[r2SCAN+rVV10] Ba2LuBiO6 [C2/m], neutral O vacancy (5-fold site), 30-atom cell, from the pure elements: defect formation enthalpy ΔH_f = 3.18 eV
[SevenNet-0 (machine-learned potential)] LaAg8Zn4 [C2/m], neutral C interstitial, 26-atom cell, from the pure elements: defect formation enthalpy ΔH_f = 2.48 eV
[PET-OMat-S (machine-learned potential)] Mo6IrCu [Pm-3], neutral molybdenum-on-iridium antisite defect, 32-atom cell, chemical potentials of the pure elements: defect formation enthalpy ΔH_f = 1.42 eV
[DFT (PBEsol)] La2Ir4AsP3 [P-4m2], neutral Ir vacancy (site 3 of 3), 30-atom cell, from the pure elements: defect formation enthalpy ΔH_f = 1.25 eV
[MS-PBEl] RbNaAgSb [P2_1/m], neutral silver-on-antimony antisite defect, 32-atom cell, chemical potentials of the pure elements (remark: doubtful: it includes the strain energy of another functional's geometry): defect formation enthalpy ΔH_f = 2.56 eV
[optB88-vdW] SrCaGa4 [F-43m], neutral strontium-on-calcium antisite defect, 48-atom cell, chemical potentials of the pure elements (remark: doubtful: it includes the strain energy of another functional's geometry): defect formation enthalpy ΔH_f = 0.11 eV
[DFT (PBEsol)] Pb4Cd3SnSe8 [Pm], neutral tin-on-lead antisite defect (site 1 of 4), 32-atom cell, chemical potentials of the pure elements: defect formation enthalpy ΔH_f = 0.24 eV
[r2SCAN meta-GGA] TiGeO4 [P2_12_12], neutral oxygen-site vacancy (next to 1 Ge and 2 Ti), 24-atom cell, chemical potentials of the pure elements: defect formation enthalpy ΔH_f = 5.45 eV
[HSE06 hybrid DFT] Cs2FeNiC6N6 [Fm-3m], neutral nitrogen-on-carbon antisite defect, 32-atom cell, chemical potentials of the pure elements (remark: doubtful: it includes the strain energy of another functional's geometry): defect formation enthalpy ΔH_f = 1.79 eV
[r2SCAN meta-GGA] GaAlNSb [Cc], neutral antimony-site vacancy, 40-atom cell, chemical potentials of the pure elements: defect formation enthalpy ΔH_f = 2.24 eV
[HSE06 hybrid DFT] K2NaCdF6 [I4/m], neutral interstitial hydrogen, 30-atom cell, chemical potentials of the pure elements (remark: doubtful: it includes the strain energy of another functional's geometry): defect formation enthalpy ΔH_f = -4.30 eV
[r2SCAN+rVV10] Ru3CoNiAl5 [P4mm], neutral ruthenium-site vacancy (next to 8 Al, 1 Co and 5 Ru), 40-atom cell, chemical potentials of the pure elements: defect formation enthalpy ΔH_f = 1.58 eV
[DFT (PBEsol)] Cd7ZnS8 [Imm2], neutral cadmium-site vacancy (site 2 of 4), 32-atom cell, chemical potentials of the pure elements: defect formation enthalpy ΔH_f = 2.32 eV
[MS1] CsRbTeSe [P3m1], neutral selenium-on-tellurium antisite defect, 36-atom cell, chemical potentials of the pure elements (remark: doubtful: it includes the strain energy of another functional's geometry): defect formation enthalpy ΔH_f = -0.27 eV
[PET-OMat-S (machine-learned potential)] Y6PdBi2 [P31m], neutral bismuth-site vacancy, 27-atom cell, chemical potentials of the pure elements: defect formation enthalpy ΔH_f = 2.99 eV
[DFT (PBEsol)] Cs4HF3 [Pm-3m], neutral hydrogen-site vacancy, 32-atom cell, chemical potentials of the pure elements: defect formation enthalpy ΔH_f = 0.97 eV
[r2SCAN+SOC] Pt2Cu3Al4 [P2/m], neutral platinum-site vacancy (site 2 of 2), 36-atom cell, chemical potentials of the pure elements (remark: doubtful: it includes the strain energy of another functional's geometry): defect formation enthalpy ΔH_f = 2.25 eV
[MACE-MPA-0 (machine-learned potential)] Ti3Pt2NiSi3 [Imm2], neutral silicon-site vacancy (next to 2 Ni, 2 Pt and 6 Ti), 36-atom cell, chemical potentials of the pure elements: defect formation enthalpy ΔH_f = 3.39 eV
[DFT-LDA] Hg3ZnS2Se2 [Pmm2], neutral Se vacancy, 32-atom cell, from the pure elements (remark: doubtful: it includes the strain energy of another functional's geometry): defect formation enthalpy ΔH_f = 1.93 eV
[MACE-MPA-0+D3(BJ) (machine-learned potential)] HfTiS2Se2 [C2/m], neutral titanium-on-hafnium antisite defect, 36-atom cell, chemical potentials of the pure elements: defect formation enthalpy ΔH_f = 0.88 eV
[DFT (PBEsol)] Nb4AlB [P4/mcc], neutral niobium-site vacancy, 24-atom cell, chemical potentials of the pure elements: defect formation enthalpy ΔH_f = 4.04 eV
[PET-MAD-S 1.6 (machine-learned potential)] Zr2TaWC4 [P2/m], neutral carbon-site vacancy (next to 1 Ta, 2 W and 3 Zr), 32-atom cell, chemical potentials of the pure elements: defect formation enthalpy ΔH_f = 0.58 eV
[HSE06 hybrid DFT] Ti4NbMo3C4 [R3m], neutral niobium-on-molybdenum antisite defect, 24-atom cell, chemical potentials of the pure elements (remark: doubtful: it includes the strain energy of another functional's geometry): defect formation enthalpy ΔH_f = -0.77 eV
[DFT (PBEsol)] MgHfRh4Zn2 [P4/mmm], neutral rhodium-on-magnesium antisite defect, 32-atom cell, chemical potentials of the pure elements: defect formation enthalpy ΔH_f = 1.80 eV
[r2SCAN+D3(BJ)] SnPt3S4Se4 [P3m1], neutral S-on-Pt antisite (site 2 of 3), 48-atom cell, from the pure elements: defect formation enthalpy ΔH_f = 2.19 eV
[DFT (PBEsol)] MgZnO2 [P6_3mc], neutral magnesium-site vacancy, 32-atom cell, chemical potentials of the pure elements: defect formation enthalpy ΔH_f = 8.25 eV
[MACE-MPA-0+D3(BJ) (machine-learned potential)] ZrSn3S7Se [P1], neutral sulfur-site vacancy (site 6 of 7), 24-atom cell, chemical potentials of the pure elements: defect formation enthalpy ΔH_f = 1.80 eV
[DFT (PBEsol)] Sn5Ge6Si5 [P1], neutral germanium-site vacancy (site 2 of 6), 32-atom cell, chemical potentials of the pure elements (remark: doubtful: a label or description may not fit the structure that was computed): defect formation enthalpy ΔH_f = 1.13 eV
[r2SCAN meta-GGA] CaScSb [I4/mmm], neutral scandium-site vacancy, 30-atom cell, chemical potentials of the pure elements: defect formation enthalpy ΔH_f = 0.54 eV
[PET-MAD-S 1.6 (machine-learned potential)] Pt3Sn4 [R-3m], neutral Sn vacancy (6-fold site), 28-atom cell, Sn-rich: defect formation enthalpy ΔH_f = 2.31 eV
[vdW-DF2] Cs2Y2S3Te [P3m1], neutral sulfur-site vacancy (site 1 of 3), 32-atom cell, chemical potentials of the pure elements (remark: doubtful: it includes the strain energy of another functional's geometry): defect formation enthalpy ΔH_f = 5.50 eV
[r2SCAN+SOC] Pt4Pd3 [Immm], neutral palladium-site vacancy (next to 6 Pd and 6 Pt), 35-atom simulation cell, Pd-rich chemical potentials (remark: doubtful: it includes the strain energy of another functional's geometry): defect formation enthalpy ΔH_f = 1.19 eV